Computed values

orthorhombic zirconium orthogermanate (ZrGeO4) (No. 65)
functional: DFT (r2SCAN)
crystal density: 5.67 g/cm³
decomposition energy ΔEd (compound minus competing phases): 146 meV per atom
atomization energy per atom: 6.14 eV per atom

triclinic Sn8PdNi7 (No. 2), (01-1) surface, non-spin-polarized
functional: DFT (r2SCAN)
workfunction: 4.4 eV

B20 RuGe (No. 198)
functional: DFT (r2SCAN)
lightest principal electron mass: 2.00 m_0
m*e along the heaviest axis: 2.00 m_0
energy separation to the next conduction band at the CBM: 0.48 eV
minimum energy separation to the next conduction band for states near the CBM: 0.00 eV
energy of the lowest opposite-spin conduction state above the conduction band minimum: 0.00 eV
smallest principal effective mass of holes: 1.97 m_0

CuPt-ordered Ga0.5Al0.5As
functional: DFT (r2SCAN)
formation energy per atom: -0.5 eV per atom

hexagonal SnTi2 (No. 194), (0001) surface
functional: r²SCAN+rVV10
specific surface energy: 1.7 J/m^2

tetragonal AlGaCu2Se4 (No. 82)
functional: r²SCAN+rVV10
net magnetic moment μ: 0.0 μB per atom

monoclinic BiSrO3, temperature: 300, bands: hse06, carriers: holes, doping: 19
functional: AMSET without the carriers' screening of phonons (r²SCAN's bands fitted to HSE06's, with spin-orbit coupling)
thermoelectric power from AMSET for 10¹⁹ holes/cm³ at room temperature: 373 uV/K
(S²σ)_max for hole doping (AMSET, T = 300 K): 7.5 μW/(cm K²)
doping-optimised p-type AMSET power factor along the most favourable axis at room temperature: 11.1 μW/(cm K²)
AMSET peak σS² along the most favorable axis divided by σS² along the least favorable axis at equal p-type doping and 300 K: 4.6
maximum p-type thermoelectric figure of merit at room temperature (assumed κL): 0.21

orthorhombic In3MgSc4 (No. 51)
functional: DFT (r2SCAN)
crystal density: 5.09 g/cm³
decomposition energy ΔEd (compound minus competing phases): 25 meV per atom
atomization energy per atom: 3.57 eV per atom
DOS at the Fermi level: 0.49 per eV per atom

hexagonal Ru3Co (No. 187)
functional: DFT (r2SCAN)
volume: 13 Å^3/atom

trigonal Ba3O2Cl (No. 164)
functional: phonons alone in r²SCAN, at 300 K
electron mean free path λ at room temperature (r2SCAN): 4.9 nm

YScB4 (P6/mmm)
functional: DFT (r2SCAN)
formation energy per atom: -0.8 eV per atom

Li2CdGeTe4 (I-42m)
functional: hybrid DFT (HSE06)
lattice thermal conductivity along the most conductive direction at room temperature from the Boltzmann transport equation with HSE06: 4.30 W/(m·K)